Computed values

According to r²SCAN, Ba2AlGeP (P21/m) has an average distance from the Ge site to its 2 nearest neighbors of 2.557 Å.
At the r2SCAN+D3(BJ) level, Ge6H22N2O6P2 (P2_1/c) shows an average distance from the Ge site to its 2 nearest neighbors of 1.522 Å.